Simulation summary

Cu2O [Pn-3m], Mg on Cu's site next to N on O's site; HSE (remark: Mg_Cu–N_O(0) has rearranged away from the named sites); E$_b$ (Mg$_\text{Cu}^{•}$ + N$_\text{O}$′ → (Mg$_\text{Cu}$-N$_\text{O}$)$^{×}$, energy cost of separating the pair): 1.10 eV
C$_6$H$_2$PO$_2$F$_5$ [P2$_1$], Cl on the F site (Cl$_\text{F}$), 2a site (0.22, 0.74, 0.64), most favorable growth conditions for the defect; r2SCAN+rVV10 with HSE06 band edges (remark: Its formation energy is below zero at every Fermi level, so either the crystal takes up this defect in bulk, or a competing phase that would limit it isn't listed); E$_f$(q = 0, E$_F$ = E$_{VBM}$): -0.15 eV